{"formula": "the gas-phase dissociative electron attachment e⁻ + AlMe(OEt) → AlMe + OEt⁻", "xc": "r²SCAN-D4//ωB97X-D3(BJ)", "remark": "not checked against measurements", "thermodynamic threshold (T = 0 K) [eV]": 1.96}
{"formula": "ionizing electron–molecule collision e + Si(SiCl3) → SiCl3 + Si⁺ + 2e in the gas phase", "xc": "B2GP-PLYP-D3(BJ)//ωB97X-D3(BJ)", "remark": "not checked against measurements", "thermodynamic threshold (T = 0 K) [eV]": 10.69}
{"formula": "gas-phase dissociative ionization e⁻ + MeCpH → C6H7 (SMILES [CH2]C1=CC=CC1) + H⁺ + 2 e⁻", "case": "parent molecule: 1-methylcyclopentadiene", "xc": "r²SCAN-D4//ωB97X-D3(BJ)", "thermodynamic threshold (T = 0 K) [eV]": 16.78}
{"formula": "gas-phase dissociative electron attachment e⁻ + PCl2(NHMe) → PCl(NHMe) + Cl⁻", "xc": "CCSD(T)//ωB97X-D3(BJ)", "remark": "not checked against measurements", "thermodynamic threshold (T = 0 K) [eV]": -0.03}
{"formula": "ionizing electron–Mn(CO)2 collision in the gas phase that yields the Mn(CO) cation, a neutral CO fragment and 2 free electrons", "xc": "ωB97M-V//ωB97X-D3(BJ)", "remark": "not checked against measurements", "thermodynamic threshold (T = 0 K) [eV]": 7.13}
{"formula": "ionizing electron–InCl2(NC4H8) collision in the gas phase that yields the InCl2 cation, a neutral NC4H8 fragment and 2 free electrons", "case": "ligand: pyrrolidino", "xc": "PBE0-D3(BJ)//ωB97X-D3(BJ)", "remark": "not checked against measurements", "thermodynamic threshold (T = 0 K) [eV]": 10.29}
{"formula": "dissociative electron attachment to gas-phase SiCl2(OSiH3) forming SiH3O⁻ and SiCl2", "xc": "CCSD(T)//ωB97X-D3(BJ)", "remark": "not checked against measurements", "thermodynamic threshold (T = 0 K) [eV]": 0.58}
{"formula": "the gas-phase dissociative electron attachment e⁻ + AsH2(iPr) → AsH(iPr)⁻ + H", "xc": "r²SCAN-D4//ωB97X-D3(BJ)", "remark": "not checked against measurements", "thermodynamic threshold (T = 0 K) [eV]": 2.04}
{"formula": "gas-phase dissociative electron attachment e⁻ + GaMe3(NMe3) → GaMe2(NMe3) + CH3⁻", "xc": "B2GP-PLYP-D3(BJ)//ωB97X-D3(BJ)", "remark": "not checked against measurements", "thermodynamic threshold (T = 0 K) [eV]": 3.36}
{"formula": "gas-phase dissociative ionization e⁻ + AlH3(PMe3) → AlH2(PMe3)⁺ + H + 2 e⁻", "xc": "PBE0-D3(BJ)//ωB97X-D3(BJ)", "remark": "not checked against measurements", "thermodynamic threshold (T = 0 K) [eV]": 8.72}
{"formula": "gas-phase dissociative electron attachment e⁻ + PGMEA → CH3OCH2CH(CH3)OCO + CH3⁻", "case": "parent molecule: 1-methoxy-2-propyl acetate", "xc": "r²SCAN-D4//ωB97X-D3(BJ)", "remark": "not checked against measurements", "thermodynamic threshold (T = 0 K) [eV]": 3.82}
{"formula": "gas-phase dissociative electron attachment e⁻ + HfCpBr2 → HfBr2 + Cp⁻", "xc": "PBE0-D3(BJ)//ωB97X-D3(BJ)", "remark": "not checked against measurements", "thermodynamic threshold (T = 0 K) [eV]": 3.00}
{"formula": "the gas-phase dissociative electron attachment e⁻ + Ga(NH3) → Ga⁻ + NH3", "xc": "B2GP-PLYP-D3(BJ)//ωB97X-D3(BJ)", "remark": "not checked against measurements; an atom's spin-orbit lowering may be too small", "thermodynamic threshold (T = 0 K) [eV]": 0.18}
{"formula": "SnCl3⁻ + H dissociation channel of electron attachment to an isolated SnHCl3 molecule", "xc": "r²SCAN-D4//ωB97X-D3(BJ)", "remark": "not checked against measurements", "thermodynamic threshold (T = 0 K) [eV]": -1.20}
{"formula": "gas-phase EI fragmentation pathway C3F6 + e⁻ → CF3CCF2 + F⁺ + 2e⁻", "case": "parent molecule: hexafluoropropene", "xc": "r²SCAN-D4//ωB97X-D3(BJ)", "thermodynamic threshold (T = 0 K) [eV]": 22.48}
{"formula": "gas-phase ion-pair formation e⁻ + InMe3(CO) → InMe2(CO)⁺ + CH3⁻ + e⁻", "xc": "ωB97M-V//ωB97X-D3(BJ)", "remark": "not checked against measurements", "thermodynamic threshold (T = 0 K) [eV]": 8.31}
{"formula": "the gas-phase dissociative ionization e⁻ + BMeBr → BMe⁺ + Br + 2 e⁻", "xc": "ωB97M-V//ωB97X-D3(BJ)", "remark": "not checked against measurements", "thermodynamic threshold (T = 0 K) [eV]": 11.91}
{"formula": "the gas-phase ion-pair formation e⁻ + SiH3(hmds) → SiH3⁻ + hmds⁺ (rearranged) + e⁻", "case": "hmds: bis(trimethylsilyl)amido", "xc": "PBE0-D3(BJ)//ωB97X-D3(BJ)", "remark": "not checked against measurements", "thermodynamic threshold (T = 0 K) [eV]": 8.69}
{"formula": "BO⁻ + I dissociation channel of electron attachment to an isolated BOI molecule", "xc": "PBE0-D3(BJ)//ωB97X-D3(BJ)", "remark": "not checked against measurements", "thermodynamic threshold (T = 0 K) [eV]": 1.25}
{"formula": "gas-phase dissociative electron attachment e⁻ + HfF2(NMe2) → HfF2 + NMe2⁻", "xc": "r²SCAN-D4//ωB97X-D3(BJ)", "remark": "not checked against measurements; the spin-orbit correction may lower a closed shell slightly too much", "thermodynamic threshold (T = 0 K) [eV]": 3.64}
{"formula": "MoSF2 + F⁻ channel of DEA to gaseous MoSF3", "xc": "ωB97M-V//ωB97X-D3(BJ)", "remark": "not checked against measurements", "thermodynamic threshold (T = 0 K) [eV]": 1.23}
{"formula": "gas-phase dissociative ionization e⁻ + Rh(MeCp)(C2H4) → Rh(MeCp)⁺ + C2H4 + 2 e⁻", "xc": "B2GP-PLYP-D3(BJ)//ωB97X-D3(BJ)", "remark": "not checked against measurements", "thermodynamic threshold (T = 0 K) [eV]": 8.43}
{"formula": "MoS⁻ + F dissociation channel of electron attachment to an isolated MoSF molecule", "xc": "PBE0-D3(BJ)//ωB97X-D3(BJ)", "remark": "not checked against measurements", "thermodynamic threshold (T = 0 K) [eV]": 3.93}
{"formula": "GeI2 + Cl⁻ channel of DEA to gaseous GeClI2", "xc": "PBE0-D3(BJ)//ωB97X-D3(BJ)", "remark": "not checked against measurements", "thermodynamic threshold (T = 0 K) [eV]": -1.22}
{"formula": "the gas-phase dissociative ionization e⁻ + GeF(NH2) → Ge(NH2) + F⁺ + 2 e⁻", "xc": "PBE0-D3(BJ)//ωB97X-D3(BJ)", "remark": "not checked against measurements", "thermodynamic threshold (T = 0 K) [eV]": 22.79}
{"formula": "gas-phase EI fragmentation pathway SnFBr3 + e⁻ → SnFBr2 + Br⁺ + 2e⁻", "xc": "CCSD(T)//ωB97X-D3(BJ)", "remark": "not checked against measurements", "thermodynamic threshold (T = 0 K) [eV]": 14.69}
{"formula": "gas-phase ion-pair formation e⁻ + BMe2(SiCl3) → BMe(SiCl3)⁺ + CH3⁻ + e⁻", "xc": "ωB97M-V//ωB97X-D3(BJ)", "remark": "not checked against measurements", "thermodynamic threshold (T = 0 K) [eV]": 11.24}
{"formula": "electron-induced dipolar dissociation of gaseous RhH(PF3)4 into RhH(PF3)3⁺ and PF3⁻", "xc": "r²SCAN-D4//ωB97X-D3(BJ)", "remark": "not checked against measurements", "thermodynamic threshold (T = 0 K) [eV]": 10.01}
{"formula": "gas-phase ion-pair formation e⁻ + HfCl3(NHtBu) → HfCl3⁻ + NHtBu⁺ (rearranged) + e⁻", "xc": "ωB97M-V//ωB97X-D3(BJ)", "remark": "not checked against measurements", "thermodynamic threshold (T = 0 K) [eV]": 8.14}
{"formula": "gas-phase dissociative ionization e⁻ + AlCl(SMe) → Al(SMe) + Cl⁺ + 2 e⁻", "xc": "CCSD(T)//ωB97X-D3(BJ)", "remark": "not checked against measurements", "thermodynamic threshold (T = 0 K) [eV]": 16.20}
{"formula": "InBr + F⁻ channel of DEA to gaseous InFBr", "xc": "CCSD(T)//ωB97X-D3(BJ)", "remark": "not checked against measurements", "thermodynamic threshold (T = 0 K) [eV]": -0.62}
{"formula": "the gas-phase dissociative electron attachment e⁻ + MoO(OH)2 → MoO(OH)⁻ + OH", "xc": "r²SCAN-D4//ωB97X-D3(BJ)", "remark": "not checked against measurements; a ground state's spin is unsure", "thermodynamic threshold (T = 0 K) [eV]": 3.57}